{"formula": "second intermediate in the aqueous cleavage of the Si-Si bond of SiH2(OH)-SiH3 (a cluster model of silicon) by OH⁻ with N(CH3)4⁺", "case": "3 further explicit waters, etchant at 1 mol/L, its parts already together, associative path; at this point: with the bond broken and a new group on the center", "xc": "ωB97M-V/SMD//B3LYP-D4", "IAO atomic charge at the Si centre [e]": 1.36, "net atomic charge of the leaving Si from IAO population analysis [e]": -0.27}
{"formula": "second intermediate in the aqueous cleavage of the Si-Si bond of SiH(SiH3)F-SiH3 (a cluster model of silicon) by water (helped by H3PO4)", "case": "3 further explicit waters, etchant at 1 mol/L, associative path; at this point: with the bond broken and a new group on the center", "xc": "ωB97M-V/SMD//B3LYP-D4", "IAO atomic charge at the Si centre [e]": 1.26, "net atomic charge of the leaving Si from IAO population analysis [e]": -0.16, "Wiberg index of the Si–O bond just formed": 0.78}
{"formula": "the third transition state in the aqueous cleavage of the Si-Ge bond of SiH2(GeH3)-GeH3 (a cluster model of SiGe) by HF2⁻", "case": "2 further explicit waters, etchant at 1 mol/L, associative path; at this point: Si-F forms and 2 H transfers", "xc": "ωB97M-V/SMD//B3LYP-D4", "IAO atomic charge at the Si centre [e]": 0.95, "net atomic charge of the leaving Ge from IAO population analysis [e]": -0.30, "Wiberg index for the partially formed Si-F bond": 0.20}
{"formula": "intermediate along the hydrolytic pathway breaking the Si-Ge bond of SiH2(GeH3)-GeH3 (cluster model for SiGe) by water in aqueous medium", "case": "2 further explicit waters, in pure water, direct path with no adduct; at this point: with the bond broken and a new group on the center", "xc": "ωB97M-V/SMD//B3LYP-D4", "IAO atomic charge at the Si centre [e]": 0.87, "net atomic charge of the leaving Ge from IAO population analysis [e]": -0.34, "Wiberg index of the Si–O bond just formed": 0.71}
{"formula": "the third transition state in the aqueous oxidation of the Si-H bond of Si(CH3)3-H (a cluster model of hydrogen-rich SiC or SiCO) by HO2⁻", "case": "3 further explicit waters, etchant at 1 mol/L, multistep oxidation; at this point: H-O forms and O-O breaks", "xc": "ωB97M-V/SMD//B3LYP-D4", "IAO atomic charge at the Si centre [e]": 1.59, "net atomic charge of the leaving H from IAO population analysis [e]": -0.59}
{"formula": "fourth transition state in the aqueous cleavage of the Si-Ge bond of SiH2(GeH3)-GeH3 (a cluster model of SiGe) by F⁻ with NH4⁺", "case": "3 further explicit waters, etchant at 1 mol/L, its parts already together, associative path; at this point: H transfer", "xc": "ωB97M-V/SMD//B3LYP-D4", "IAO atomic charge at the Si centre [e]": 0.90, "net atomic charge of the leaving Ge from IAO population analysis [e]": -0.16}
{"formula": "second intermediate in the F⁻-mediated aqueous cleavage of the Si-Ge bond of the SiGe model cluster Si(GeH3)(OH)2-GeH3", "case": "2 further explicit waters, etchant at 1 mol/L, associative path; at this point: with the bond broken and a new group on the center", "xc": "ωB97M-V/SMD//B3LYP-D4", "IAO atomic charge at the Si centre [e]": 1.60, "net atomic charge of the leaving Ge from IAO population analysis [e]": -0.38, "Wiberg index of the Si–F bond just formed": 0.60}